Calculated properties

With DFT-r2SCAN, we obtain for InB3P4 in P-4m2 a formation energy from the elements of -0.18 eV atom⁻¹.
Calculations on RhPd$_{3}$ in I4/mmm with optB88-vdW (remark: doubtful) yield a mean atomic volume of 15.0 Å^3/atom.